DFT results

Task: estimate the HSE06 result for Cl_{Te} (site 2 of 2) in Cu2CdSnSTe3 [Cm] (sublattice concentration 1/12) (remark: doubtful).
Answer: calculated largest spacing between adjacent energy levels near the Fermi level 0.339 eV

Q: What does r²SCAN give for Ge_{Al} in MgAl2O4 spinel [Fd-3m] (sublattice concentration 1/16)?
A: The total magnetic moment per cell is 1 μB and the largest local magnetic moment (spin contribution) is 0.292 μB.